DFT results

According to DFT-r2SCAN, an O atom (bonded to 4 In; 2.50 Å from the defect) at an O vacancy (charge +2; the missing O was bonded to 2 In and 2 Zn; nearest metals In at 2.4 Å, Zn at 2.5 Å, Zn at 2.5 Å, In at 2.7 Å and Zn at 3.0 Å) in amorphous In-Ga-Zn-O (In:Ga:Zn = 5:1:3) (remark: not checked against measurements; a learned potential made the glass; without the cell's charged background, about 0.2 eV higher per unit of positive charge; with the core hole its sign may differ) has an O 1s binding energy shift in the initial-state approximation, relative to the O mean in the pristine film of 0.29 eV and an initial-state ΔBE(O 1s) vs. the same atom without the defect of 0.48 eV.